DFT results

| Formula | Theory | Activation barrier relative to the adsorbed reactant [eV] | Transition-state energy relative to the gas-phase reactant [eV] |
|---|---|---|---|
| CH2CO* dissociation to CHCO* + H* at the (10-11) surface of ruthenium | RPBE//rev-vdW-DF2 | 0.60 | -0.90 |